Within PBEsol, the band of the twist of CH2 bonded to C and Si (mixed with the rock of CH3 bonded to C; one mode per cell) at the reacting site before the step O-H* + O-Si(nPr)Cl2* → (O)2Si(nPr)Cl* + HCl (earlier: Si(nPr)Cl3 binds at O-H and loses Cl as HCl) on amorphous SiO2 with 4.1 OH per nm² (1.5 nm² cell) (remark: not checked against measurements; one small patch, and a learned potential made the glass) is found to have an integrated IR absorption intensity per cell, polarised along the surface normal of 13 km/mol. The band of the Si-C stretch of CH3 bonded to Si (9 modes per cell) on CH₃-terminated Si(111) (one CH₃ per surface Si atom) (cell covering 1.2 square nanometres) was studied in r²SCAN+rVV10 (remark: not checked against measurements), where its integrated IR absorption intensity per cell, polarised along the surface normal equals 26 km/mol.